With scalar-relativistic r2SCAN, we obtain for an isolated pair of neutral C and S atoms (lowest electronic state found, classical scattering by the repulsive part of the potential, S striking C at rest, by laboratory energy) (remark: not checked against measurements) a nuclear stopping cross-section Sn(E) at E = 367 eV of 286 eV Å², a nuclear stopping cross-section Sn(E) at E = 1101 eV of 438 eV Å² and a nuclear stopping cross-section Sn(E) at E = 3669 eV of 592 eV Å². With scalar-relativistic r2SCAN, we obtain for the isolated neutral Ar–Ca diatomic system (Ar → Ca (at rest), vs. E_lab, classical scattering on the repulsive part of V(r), lowest state found) (remark: not checked against measurements) a nuclear stopping cross-section Sn(E) at E = 200 eV of 372 eV Å², a nuclear stopping cross-section Sn(E) at E = 599 eV of 614 eV Å², a nuclear stopping cross-section Sn(E) at E = 1997 eV of 930 eV Å² and a nuclear stopping cross-section Sn(E) at E = 5990 eV of 1210 eV Å². With scalar-relativistic r2SCAN, we obtain for the isolated neutral Rb–Y diatomic system (Rb → Y (at rest), vs. E_lab, classical scattering on the repulsive part of V(r), lowest state found) (remark: not checked against measurements) a nuclear stopping cross-section Sn(E) at E = 196 eV of 511 eV Å², a nuclear stopping cross-section Sn(E) at E = 588 eV of 915 eV Å², a nuclear stopping cross-section Sn(E) at E = 1961 eV of 1560 eV Å² and a nuclear stopping cross-section Sn(E) at E = 5884 eV of 2440 eV Å². Calculations on an isolated pair of neutral Na and Pd atoms (lowest electronic state found, classical scattering by the repulsive part of the potential, Pd striking Na at rest, by laboratory energy) with scalar-relativistic r2SCAN (remark: not checked against measurements) yield a nuclear stopping cross-section Sn(E) at E = 563 eV of 560 eV Å², a nuclear stopping cross-section Sn(E) at E = 1689 eV of 994 eV Å², a nuclear stopping cross-section Sn(E) at E = 5629 eV of 1640 eV Å² and a nuclear stopping cross-section Sn(E) at E = 16887 eV of 2340 eV Å². Calculations on the isolated neutral Ru–Bi diatomic system (Ru → Bi (at rest), vs. E_lab, classical scattering on the repulsive part of V(r), lowest state found) with scalar-relativistic r2SCAN (remark: not checked against measurements) yield a nuclear stopping cross-section Sn(E) at E = 148 eV of 377 eV Å², a nuclear stopping cross-section Sn(E) at E = 445 eV of 737 eV Å², a nuclear stopping cross-section Sn(E) at E = 1484 eV of 1400 eV Å² and a nuclear stopping cross-section Sn(E) at E = 4451 eV of 2360 eV Å². Calculations on the isolated neutral Br–Nb diatomic system (Nb → Br (at rest), vs. E_lab, classical scattering on the repulsive part of V(r), lowest state found) with scalar-relativistic r2SCAN (remark: not checked against measurements) yield a nuclear stopping cross-section Sn(E) at E = 216 eV of 514 eV Å², a nuclear stopping cross-section Sn(E) at E = 649 eV of 954 eV Å², a nuclear stopping cross-section Sn(E) at E = 2163 eV of 1670 eV Å² and a nuclear stopping cross-section Sn(E) at E = 6488 eV of 2650 eV Å². With scalar-relativistic r2SCAN, we obtain for an isolated pair of neutral Ar and Zr atoms (lowest electronic state found, classical scattering by the repulsive part of the potential, Ar striking Zr at rest, by laboratory energy) (remark: not checked against measurements) a nuclear stopping cross-section Sn(E) at E = 144 eV of 260 eV Å², a nuclear stopping cross-section Sn(E) at E = 431 eV of 459 eV Å², a nuclear stopping cross-section Sn(E) at E = 1438 eV of 753 eV Å² and a nuclear stopping cross-section Sn(E) at E = 4314 eV of 1080 eV Å². With scalar-relativistic r2SCAN, we obtain for an isolated pair of neutral S and Ga atoms (lowest electronic state found, classical scattering by the repulsive part of the potential, S striking Ga at rest, by laboratory energy) (remark: not checked against measurements) a nuclear stopping cross-section Sn(E) at E = 146 eV of 202 eV Å², a nuclear stopping cross-section Sn(E) at E = 438 eV of 355 eV Å², a nuclear stopping cross-section Sn(E) at E = 1460 eV of 618 eV Å² and a nuclear stopping cross-section Sn(E) at E = 4379 eV of 876 eV Å². Calculations on an isolated pair of neutral Ru and La atoms (lowest electronic state found, classical scattering by the repulsive part of the potential, Ru striking La at rest, by laboratory energy) with scalar-relativistic r2SCAN (remark: not checked against measurements) yield a nuclear stopping cross-section Sn(E) at E = 173 eV of 415 eV Å², a nuclear stopping cross-section Sn(E) at E = 518 eV of 857 eV Å², a nuclear stopping cross-section Sn(E) at E = 1728 eV of 1660 eV Å² and a nuclear stopping cross-section Sn(E) at E = 5183 eV of 2720 eV Å². With scalar-relativistic r2SCAN, we obtain for the isolated neutral Mo–Os diatomic system (Os → Mo (at rest), vs. E_lab, classical scattering on the repulsive part of V(r), lowest state found) (remark: not checked against measurements) a nuclear stopping cross-section Sn(E) at E = 298 eV of 629 eV Å², a nuclear stopping cross-section Sn(E) at E = 895 eV of 1290 eV Å², a nuclear stopping cross-section Sn(E) at E = 2983 eV of 2590 eV Å² and a nuclear stopping cross-section Sn(E) at E = 8948 eV of 4360 eV Å². Calculations on the isolated neutral Mg–Ag diatomic system (Ag → Mg (at rest), vs. E_lab, classical scattering on the repulsive part of V(r), lowest state found) with scalar-relativistic r2SCAN (remark: not checked against measurements) yield a nuclear stopping cross-section Sn(E) at E = 544 eV of 592 eV Å², a nuclear stopping cross-section Sn(E) at E = 1631 eV of 1060 eV Å², a nuclear stopping cross-section Sn(E) at E = 5438 eV of 1750 eV Å² and a nuclear stopping cross-section Sn(E) at E = 16314 eV of 2500 eV Å². Calculations on an isolated pair of neutral S and Ca atoms (lowest electronic state found, classical scattering by the repulsive part of the potential, S striking Ca at rest, by laboratory energy) with scalar-relativistic r2SCAN (remark: not checked against measurements) yield a nuclear stopping cross-section Sn(E) at E = 180 eV of 300 eV Å², a nuclear stopping cross-section Sn(E) at E = 540 eV of 523 eV Å², a nuclear stopping cross-section Sn(E) at E = 1800 eV of 769 eV Å² and a nuclear stopping cross-section Sn(E) at E = 5400 eV of 1000 eV Å². Calculations on the isolated neutral I–Hg diatomic system (I → Hg (at rest), vs. E_lab, classical scattering on the repulsive part of V(r), lowest state found) with scalar-relativistic r2SCAN (remark: not checked against measurements) yield a nuclear stopping cross-section Sn(E) at E = 163 eV of 462 eV Å², a nuclear stopping cross-section Sn(E) at E = 490 eV of 919 eV Å², a nuclear stopping cross-section Sn(E) at E = 1633 eV of 1790 eV Å² and a nuclear stopping cross-section Sn(E) at E = 4898 eV of 3000 eV Å². Calculations on an isolated pair of neutral Mn and Lu atoms (lowest electronic state found, classical scattering by the repulsive part of the potential, Lu striking Mn at rest, by laboratory energy) with scalar-relativistic r2SCAN (remark: not checked against measurements) yield a nuclear stopping cross-section Sn(E) at E = 418 eV of 576 eV Å², a nuclear stopping cross-section Sn(E) at E = 1255 eV of 1140 eV Å², a nuclear stopping cross-section Sn(E) at E = 4185 eV of 2240 eV Å² and a nuclear stopping cross-section Sn(E) at E = 12554 eV of 3710 eV Å². Calculations on the isolated neutral Ge–Se diatomic system (Ge → Se (at rest), vs. E_lab, classical scattering on the repulsive part of V(r), lowest state found) with scalar-relativistic r2SCAN (remark: not checked against measurements) yield a nuclear stopping cross-section Sn(E) at E = 192 eV of 373 eV Å², a nuclear stopping cross-section Sn(E) at E = 576 eV of 699 eV Å², a nuclear stopping cross-section Sn(E) at E = 1920 eV of 1310 eV Å² and a nuclear stopping cross-section Sn(E) at E = 5759 eV of 2040 eV Å². Calculations on an isolated pair of neutral W and Tl atoms (lowest electronic state found, classical scattering by the repulsive part of the potential, Tl striking W at rest, by laboratory energy) with scalar-relativistic r2SCAN (remark: not checked against measurements) yield a nuclear stopping cross-section Sn(E) at E = 211 eV of 622 eV Å², a nuclear stopping cross-section Sn(E) at E = 634 eV of 1220 eV Å², a nuclear stopping cross-section Sn(E) at E = 2112 eV of 2400 eV Å² and a nuclear stopping cross-section Sn(E) at E = 6335 eV of 4200 eV Å². Calculations on an isolated pair of neutral Kr and I atoms (lowest electronic state found, classical scattering by the repulsive part of the potential, I striking Kr at rest, by laboratory energy) with scalar-relativistic r2SCAN (remark: not checked against measurements) yield a nuclear stopping cross-section Sn(E) at E = 251 eV of 684 eV Å², a nuclear stopping cross-section Sn(E) at E = 754 eV of 1240 eV Å², a nuclear stopping cross-section Sn(E) at E = 2514 eV of 2220 eV Å² and a nuclear stopping cross-section Sn(E) at E = 7543 eV of 3480 eV Å². With scalar-relativistic r2SCAN, we obtain for the isolated neutral Ca–Te diatomic system (Ca → Te (at rest), vs. E_lab, classical scattering on the repulsive part of V(r), lowest state found) (remark: not checked against measurements) a nuclear stopping cross-section Sn(E) at E = 131 eV of 236 eV Å², a nuclear stopping cross-section Sn(E) at E = 394 eV of 417 eV Å², a nuclear stopping cross-section Sn(E) at E = 1314 eV of 695 eV Å² and a nuclear stopping cross-section Sn(E) at E = 3942 eV of 1040 eV Å². With scalar-relativistic r2SCAN, we obtain for the isolated neutral B–W diatomic system (B → W (at rest), vs. E_lab, classical scattering on the repulsive part of V(r), lowest state found) (remark: not checked against measurements) a nuclear stopping cross-section Sn(E) at E = 106 eV of 27.8 eV Å², a nuclear stopping cross-section Sn(E) at E = 318 eV of 48.9 eV Å², a nuclear stopping cross-section Sn(E) at E = 1059 eV of 78.9 eV Å² and a nuclear stopping cross-section Sn(E) at E = 3176 eV of 108 eV Å². With scalar-relativistic r2SCAN, we obtain for the isolated neutral Sr–Hf diatomic system (Hf → Sr (at rest), vs. E_lab, classical scattering on the repulsive part of V(r), lowest state found) (remark: not checked against measurements) a nuclear stopping cross-section Sn(E) at E = 304 eV of 682 eV Å², a nuclear stopping cross-section Sn(E) at E = 911 eV of 1300 eV Å², a nuclear stopping cross-section Sn(E) at E = 3037 eV of 2430 eV Å² and a nuclear stopping cross-section Sn(E) at E = 9111 eV of 4050 eV Å². With scalar-relativistic r2SCAN, we obtain for the isolated neutral O–Ni diatomic system (O → Ni (at rest), vs. E_lab, classical scattering on the repulsive part of V(r), lowest state found) (remark: not checked against measurements) a nuclear stopping cross-section Sn(E) at E = 127 eV of 87.3 eV Å², a nuclear stopping cross-section Sn(E) at E = 382 eV of 152 eV Å², a nuclear stopping cross-section Sn(E) at E = 1273 eV of 255 eV Å² and a nuclear stopping cross-section Sn(E) at E = 3818 eV of 339 eV Å². With scalar-relativistic r2SCAN, we obtain for the isolated neutral F–Sr diatomic system (Sr → F (at rest), vs. E_lab, classical scattering on the repulsive part of V(r), lowest state found) (remark: not checked against measurements) a nuclear stopping cross-section Sn(E) at E = 561 eV of 455 eV Å², a nuclear stopping cross-section Sn(E) at E = 1684 eV of 826 eV Å², a nuclear stopping cross-section Sn(E) at E = 5612 eV of 1360 eV Å² and a nuclear stopping cross-section Sn(E) at E = 16836 eV of 1820 eV Å². Calculations on an isolated pair of neutral Tc and I atoms (lowest electronic state found, classical scattering by the repulsive part of the potential, Tc striking I at rest, by laboratory energy) with scalar-relativistic r2SCAN (remark: not checked against measurements) yield a nuclear stopping cross-section Sn(E) at E = 177 eV of 484 eV Å², a nuclear stopping cross-section Sn(E) at E = 531 eV of 925 eV Å², a nuclear stopping cross-section Sn(E) at E = 1772 eV of 1700 eV Å² and a nuclear stopping cross-section Sn(E) at E = 5315 eV of 2760 eV Å². Calculations on the isolated neutral Mg–Hf diatomic system (Hf → Mg (at rest), vs. E_lab, classical scattering on the repulsive part of V(r), lowest state found) with scalar-relativistic r2SCAN (remark: not checked against measurements) yield a nuclear stopping cross-section Sn(E) at E = 834 eV of 671 eV Å², a nuclear stopping cross-section Sn(E) at E = 2503 eV of 1170 eV Å², a nuclear stopping cross-section Sn(E) at E = 8344 eV of 1980 eV Å² and a nuclear stopping cross-section Sn(E) at E = 25031 eV of 2990 eV Å². With scalar-relativistic r2SCAN, we obtain for the isolated neutral Na–S diatomic system (Na → S (at rest), vs. E_lab, classical scattering on the repulsive part of V(r), lowest state found) (remark: not checked against measurements) a nuclear stopping cross-section Sn(E) at E = 172 eV of 205 eV Å², a nuclear stopping cross-section Sn(E) at E = 515 eV of 340 eV Å², a nuclear stopping cross-section Sn(E) at E = 1717 eV of 519 eV Å² and a nuclear stopping cross-section Sn(E) at E = 5151 eV of 615 eV Å². With scalar-relativistic r2SCAN, we obtain for the isolated neutral Be–Ga diatomic system (Be → Ga (at rest), vs. E_lab, classical scattering on the repulsive part of V(r), lowest state found) (remark: not checked against measurements) a nuclear stopping cross-section Sn(E) at E = 113 eV of 42.7 eV Å², a nuclear stopping cross-section Sn(E) at E = 339 eV of 67.3 eV Å², a nuclear stopping cross-section Sn(E) at E = 1129 eV of 93.8 eV Å² and a nuclear stopping cross-section Sn(E) at E = 3388 eV of 110 eV Å². Calculations on the isolated neutral N–Os diatomic system (N → Os (at rest), vs. E_lab, classical scattering on the repulsive part of V(r), lowest state found) with scalar-relativistic r2SCAN (remark: not checked against measurements) yield a nuclear stopping cross-section Sn(E) at E = 107 eV of 35.7 eV Å², a nuclear stopping cross-section Sn(E) at E = 322 eV of 68.3 eV Å², a nuclear stopping cross-section Sn(E) at E = 1074 eV of 119 eV Å² and a nuclear stopping cross-section Sn(E) at E = 3221 eV of 172 eV Å². With scalar-relativistic r2SCAN, we obtain for a homonuclear pair of neutral tin atoms in isolation (lowest electronic state found, classical scattering by the repulsive part of the potential, Sn striking Sn at rest, by laboratory energy) (remark: not checked against measurements) a nuclear stopping cross-section Sn(E) at E = 200 eV of 543 eV Å², a nuclear stopping cross-section Sn(E) at E = 600 eV of 1080 eV Å², a nuclear stopping cross-section Sn(E) at E = 2000 eV of 2050 eV Å² and a nuclear stopping cross-section Sn(E) at E = 6000 eV of 3330 eV Å². With scalar-relativistic r2SCAN, we obtain for the isolated neutral Ag–Ba diatomic system (Ba → Ag (at rest), vs. E_lab, classical scattering on the repulsive part of V(r), lowest state found) (remark: not checked against measurements) a nuclear stopping cross-section Sn(E) at E = 227 eV of 605 eV Å², a nuclear stopping cross-section Sn(E) at E = 682 eV of 1190 eV Å², a nuclear stopping cross-section Sn(E) at E = 2273 eV of 2300 eV Å² and a nuclear stopping cross-section Sn(E) at E = 6819 eV of 3720 eV Å². Calculations on an isolated pair of neutral P and Cs atoms (lowest electronic state found, classical scattering by the repulsive part of the potential, P striking Cs at rest, by laboratory energy) with scalar-relativistic r2SCAN (remark: not checked against measurements) yield a nuclear stopping cross-section Sn(E) at E = 123 eV of 179 eV Å², a nuclear stopping cross-section Sn(E) at E = 370 eV of 311 eV Å², a nuclear stopping cross-section Sn(E) at E = 1233 eV of 506 eV Å² and a nuclear stopping cross-section Sn(E) at E = 3699 eV of 718 eV Å². With scalar-relativistic r2SCAN, we obtain for an isolated pair of neutral Cl and Ag atoms (lowest electronic state found, classical scattering by the repulsive part of the potential, Cl striking Ag at rest, by laboratory energy) (remark: not checked against measurements) a nuclear stopping cross-section Sn(E) at E = 133 eV of 189 eV Å², a nuclear stopping cross-section Sn(E) at E = 399 eV of 354 eV Å², a nuclear stopping cross-section Sn(E) at E = 1329 eV of 637 eV Å² and a nuclear stopping cross-section Sn(E) at E = 3986 eV of 930 eV Å². Calculations on the isolated neutral Na–Ti diatomic system (Na → Ti (at rest), vs. E_lab, classical scattering on the repulsive part of V(r), lowest state found) with scalar-relativistic r2SCAN (remark: not checked against measurements) yield a nuclear stopping cross-section Sn(E) at E = 148 eV of 187 eV Å², a nuclear stopping cross-section Sn(E) at E = 444 eV of 291 eV Å², a nuclear stopping cross-section Sn(E) at E = 1480 eV of 448 eV Å² and a nuclear stopping cross-section Sn(E) at E = 4441 eV of 582 eV Å².